According to PBE+D3(BJ), K2Hg3Ge2Se8 [C2, no. 5] has an electron effective mass m* of 0.28 mₑ. At the GLLB-SC level, ordered In0.5Ga0.25Al0.25N [Pm, no. 6] ([010] axis strained by +2%, remaining dimensions unchanged) shows an electron effective mass m* of 0.14 mₑ. According to AM05, hafnium silicate [Ima2, no. 46] has an electron effective mass m* of 2.22 mₑ. According to PBEsol, Cu2GaBS4 [I-4, no. 82] has an electron effective mass m* of 0.27 mₑ.